Sc4In3 in R-3
functional: r²SCAN
remark: metallic, and in good metals electrons carry most of the heat
Pugh's ductility index (B/G): 2.26
longitudinal wave speed cL: 4.53 km s⁻¹
transverse sound velocity: 2.39 km s⁻¹
average sound speed v_avg: 2.67 km s⁻¹
characteristic Debye temperature Θ: 281 K
κL,min: 0.65 W/mK

Ba2Rh2GeSi in P4mm
functional: r²SCAN+rVV10
remark: metallic, and in good metals electrons carry most of the heat
Pugh's ductility index (B/G): 1.60
longitudinal wave speed cL: 3.29 km s⁻¹
transverse sound velocity: 1.92 km s⁻¹
average sound speed v_avg: 2.13 km s⁻¹
characteristic Debye temperature Θ: 209 K
κL,min: 0.43 W/mK

Li2CdSiO4 in Pnma
functional: r²SCAN
Pugh's ductility index (B/G): 2.10
longitudinal wave speed cL: 5.96 km s⁻¹
transverse sound velocity: 3.22 km s⁻¹
average sound speed v_avg: 3.59 km s⁻¹
characteristic Debye temperature Θ: 480 K
κL,min: 1.4 W/mK

Sr2CaV2O8 in R-3m
functional: r²SCAN
Pugh's ductility index (B/G): 2.71
longitudinal wave speed cL: 5.84 km s⁻¹
transverse sound velocity: 2.90 km s⁻¹
average sound speed v_avg: 3.26 km s⁻¹
characteristic Debye temperature Θ: 405 K
κL,min: 1.1 W/mK